Calculated properties

formula	symmetry	system	method	result
Al2Ga3P4Sb	R3m	-	HSE06	electron band mass 0.35 m₀
AlMgBa	I4/mmm	+2% [110] uniaxial strain, lateral dimensions fixed	r2SCAN	lowest zone-centre optic mode frequency (negative when imaginary) 67.03 1/cm